Simulation summary

CH$_{3}$CH$_{2}$C(O)CHCHCCHCH* + O* → CH$_{3}$CH$_{2}$C(O)CCHCCHCH* + OH* on Mo(110) was studied in optB88-vdW//rev-vdW-DF2 (remark: the same calculation in rev-vdW-DF2 missed its lab check), where its activation barrier from reactants adsorbed at infinite separation equals 1.47 eV.
Within RPBE//rev-vdW-DF2, the reaction Ru(CH2CHCHCH2)(PhEt)* + O* → Ru(CH2CHCCH2)(PhEt)* + OH* on Ru(10-15) (PhEt: ethylbenzene) is found to have an activation barrier from reactants adsorbed at infinite separation of 2.32 eV.
*Ti(NH$_{2}$)F$_{2}$ + *H → *Ti(NH$_{2}$)F + *HF on the mixed N/Ti-terminated TiN(100) surface was studied in r2SCAN+rVV10//rev-vdW-DF2 (remark: the same calculation in rev-vdW-DF2 missed its lab check; freeing the products takes more than this barrier; a reactant or product has no intact minimum), where its activation barrier from reactants adsorbed at infinite separation equals 1.89 eV.
Within rev-vdW-DF2, the reaction W(N(CH3)2)2* + O* → W(CH3NCH2)(N(CH3)2)* + OH* on W(110) (remark: this method missed its lab check) is found to have an activation barrier from reactants adsorbed at infinite separation of 1.80 eV.
the reaction Rh(cod)(Cp)* + O* → Rh(cyclo[CCHCHCHCH])(cod)* + OH* on Rh(111) (cod: 1,5-cyclooctadiene) was studied in optB88-vdW//rev-vdW-DF2 (remark: the same calculation in rev-vdW-DF2 missed its lab check), where its activation barrier from reactants adsorbed at infinite separation equals 1.18 eV.
the reaction CH2CNCH* + O* → CHCNCH* + OH* on Ir(111) was studied in r2SCAN+rVV10//rev-vdW-DF2 (remark: the same calculation in rev-vdW-DF2 missed its lab check), where its activation barrier from reactants adsorbed at infinite separation equals 1.23 eV.
the reaction Al(C2H5)3Cl* + Ta(CH3)3Cl* → Ta(C2H5)(CH3)3Cl* + Al(C2H5)2Cl* on Al-terminated Al3Ta(110) was studied in optB88-vdW//rev-vdW-DF2 (remark: the same calculation in rev-vdW-DF2 missed its lab check; the barrier may be too low, as DFT didn't follow the whole path; a much lower path may exist; an earlier saddle may be higher), where its activation barrier from reactants adsorbed at infinite separation equals 1.91 eV.
Within rev-vdW-DF2, the reaction Co(tmeda)Cl2* + SiCl3* → Co(tmeda)Cl* + SiCl4* on Co/Si-terminated CoSi(100) (tmeda: tetramethylethylenediamine) (remark: this method missed its lab check; the saddle has no imaginary mode on a rigid slab; the barrier may be far too high, as the path may not begin at the reactant's lowest pose) is found to have an activation barrier from reactants adsorbed at infinite separation of 2.10 eV.
Within optB88-vdW//rev-vdW-DF2, the reaction SiN(CH3)2* + H* → HN(CH3)2* + Si* on Si-terminated MnP-type RhSi(011) (axes b < a < c) (remark: the same calculation in rev-vdW-DF2 missed its lab check; only an estimate, as no saddle converged) is found to have an activation barrier from reactants adsorbed at infinite separation of 0.88 eV.
Within r2SCAN+rVV10//rev-vdW-DF2, the conversion of adsorbed WCl$_{5}$ and adsorbed SiH$_{3}$ into adsorbed WCl$_{4}$ and adsorbed SiH$_{3}$Cl on Si-terminated tetragonal WSi$_{2}$(112) (remark: the same calculation in rev-vdW-DF2 missed its lab check; the saddle is mainly another motion than the bond's breaking; a reactant or product has no intact minimum; further bonds break past the saddle) is found to have an activation barrier from reactants adsorbed at infinite separation of 0.28 eV.
the reaction between adsorbed Al(CH$_{3}$CH(CH$_{2}$)CH$_{3}$)3F and adsorbed RhF$_{5}$ that produces adsorbed Al(CH$_{3}$CH(CH$_{2}$)CH$_{3}$)2F and adsorbed Rh(CH$_{3}$CH(CH$_{2}$)CH$_{3}$)F$_{5}$ on RhAl(110) terminated by aluminum and rhodium was studied in r2SCAN+rVV10//rev-vdW-DF2 (remark: the same calculation in rev-vdW-DF2 missed its lab check; a lower path, on which other bonds change too, may exist; only an estimate, as no saddle converged; a reactant or product has no intact minimum), where its activation barrier from reactants adsorbed at infinite separation equals 1.86 eV.
Within r2SCAN+rVV10//rev-vdW-DF2, adsorbed SiH$_{4}$ + adsorbed Cl → adsorbed SiH$_{3}$ + adsorbed HCl on Si-terminated NiSi$_{2}$(111) (remark: the same calculation in rev-vdW-DF2 missed its lab check; only an estimate, as no saddle converged) is found to have an activation barrier from reactants adsorbed at infinite separation of 1.30 eV.
the reaction Al(CH3)3F* + RuF4* → Al(CH3)2F* + Ru(CH3)F4* on Al-terminated RuAl(100) was studied in rev-vdW-DF2 (remark: this method missed its lab check; the barrier may be too low, as DFT didn't follow the whole path; only an estimate, as no saddle converged), where its activation barrier from reactants adsorbed at infinite separation equals 1.12 eV.
Within optB88-vdW//rev-vdW-DF2, the step in which adsorbed AlCl3 and adsorbed CuI react to give adsorbed AlCl3I and adsorbed Cu on Al-terminated θ-CuAl2(001) (remark: the same calculation in rev-vdW-DF2 missed its lab check) is found to have an activation barrier from reactants adsorbed at infinite separation of 0.77 eV.
the MoCl$_{5}$* + Si* -> MoCl$_{4}$* + SiCl* step on the Si-terminated Mo$_{3}$Si(110) slab was studied in r2SCAN+rVV10//rev-vdW-DF2 (remark: the same calculation in rev-vdW-DF2 missed its lab check; a lower path, on which other bonds change too, may exist), where its activation barrier from reactants adsorbed at infinite separation equals 0.79 eV.
the step in which adsorbed Al(CH3)3 and adsorbed TiI4 react to give adsorbed Al(CH3)3I and adsorbed TiI3 on Al-terminated Al3Ti(110) was studied in RPBE//rev-vdW-DF2 (remark: close to its periodic image, so may depend on the cell's size; the path may rise further; a much lower path may exist; only an estimate, as no saddle converged), where its activation barrier from reactants adsorbed at infinite separation equals 1.74 eV.